Simulation summary

CrPd₆Ru₂ (space group No. 71) by r2SCAN (remark: doubtful: it includes the strain energy of another functional's geometry) -> formation energy referenced to the I4/mmm phases of CrRu₈ and CrPd₈ 75.13 meV atom⁻¹